First-principles data

crystal, system, theory, remark, result
a free-standing (001) film of 12 cation layers cut from tetragonal (P42/nmc) Hf0.5Zr0.5O2, "indexed on a 3.6 × 3.6 × 5.2 Å cell, Hf and Zr in alternate planes, bare", one-shot HSE06 on r²SCAN+rVV10 orbitals and geometries, this method missed its lab check; the k-mesh can miss a band edge, ionization energy from the bulk VBM averaged over both surfaces 9.01 eV
free-standing (100) slab of monoclinic (P21/c) ZrO2 with 6 cation layers, each surface carrying 1 added NH3 per 28 Å², HSE06 on r²SCAN+rVV10 geometries, not checked against measurements; sensitive to the arrangement of H; the k-mesh can miss a band edge, ionization energy averaged over both surfaces 6.23 eV; mean of the top- and bottom-surface EAs 1.27 eV; computed band-gap energy (counting any surface states) 4.96 eV